First-principles data

cubic Al12Ir13Si16 (space group #221) was studied in GGA-PBEsol, where its bulk modulus equals 186 GPa. triclinic VTaZn2La4O12 (space group #2) was studied in r2SCAN+U, where its bulk modulus equals 159 GPa. NaGdGe30Te24Se8 (space group Cm) was studied in r2SCAN+rVV10, where its bulk modulus equals 37 GPa. Ta6B4C5 (space group C2/m) (no spin) was studied in r²SCAN, where its bulk modulus equals 320 GPa. tetragonal PaLaO4 (space group #141) was studied in GGA-PBEsol, where its bulk modulus equals 197 GPa. Within r²SCAN, orthorhombic Tl3Pd5 (space group #51) is found to have a bulk modulus of 117 GPa. Within r2SCAN+U+rVV10, triclinic Mn2O5Se (space group #2) is found to have a bulk modulus of 53 GPa. orthorhombic VNa2O3 (space group #36) was studied in r²SCAN, where its bulk modulus equals 53 GPa.